DFT results

Crystal	Space group	Case	Theory	Remark	Result
CuAu-ordered AlGaAs2	P-4m2, no. 115	vanadium substituting for aluminum, ordered alloy	HSE06	this method missed its lab check	most positive stable charge state 0.00 e; lowest stable charge state -1 e
rhombohedral bismuth telluride	R-3m, no. 166	magnesium interstitial (Mg_i)	r²SCAN+rVV10 with HSE06 band edges	a further charge may be stable; a lower state may be missing; this method missed its lab check	most positive stable charge state 2 e; lowest stable charge state 0.00 e
zinc-blende cadmium telluride	F-43m, no. 216	silver substituting for cadmium (Ag_Cd)	DD-RSH-CAM	a further charge may be stable; this method missed its lab check	most positive stable charge state 0.00 e; lowest stable charge state -1 e
zircon (ZrSiO4)	-	calcium substituting for zirconium (Ca_Zr)	DD-RSH-CAM	a further charge may be stable	most positive stable charge state 0.00 e; lowest stable charge state -2 e
Al3GaP4	P-43m, no. 215	copper substituting for aluminum (Cu_Al), ordered alloy	DD-RSH-CAM	this method missed its lab check	most positive stable charge state 0.00 e; lowest stable charge state -2 e
AlGa7As8	F-43m, no. 216	copper interstitial (Cu_i), ordered alloy	HSE06	a lower state may be missing; this method missed its lab check	most positive stable charge state 1 e; lowest stable charge state 0.00 e
Al3InAs4	P-43m, no. 215	platinum substituting for indium (Pt_In), ordered alloy	DD-RSH-CAM	a charge may not be stable	most positive stable charge state 2 e; lowest stable charge state -3 e
Zn7MgSe8	F-43m, no. 216	lead substituting for zinc (Pb_Zn), ordered alloy, Wyckoff position 4b, coordinated by 4 Se at an average distance of 2.47 Å	HSE06	a further charge may be stable	most positive stable charge state 2 e; lowest stable charge state 0.00 e
Al4Sb3As	P-43m, no. 215	phosphorus interstitial (P_i), ordered alloy	HSE06	a lower state may be missing; the guest may have taken a host atom's site; a charge may not be stable; a further charge may be stable; this method missed its lab check	most positive stable charge state 3 e
α-arsenic telluride	-	manganese substituting for arsenic (Mn_As), 4i site, CN = 6 (Te), mean d = 2.88 Å	r²SCAN+rVV10 with HSE06 band edges	this method missed its lab check	most positive stable charge state 1 e; lowest stable charge state -1 e
Al7ScN8	Cm, no. 8	potassium substituting for aluminum (K_Al), ordered-alloy cell, site 2a, N coordination number 4, mean interatomic distance to these N atoms 1.91 Å	r²SCAN with HSE06 band edges	a lower state may be missing; a further charge may be stable	most positive stable charge state 0.00 e; lowest stable charge state -2 e
YAG (YAG)	-	iridium substituting for yttrium (Ir_Y)	r²SCAN with HSE06 band edges	the carriers may be the host's own; a charge may not be stable	most positive stable charge state 3 e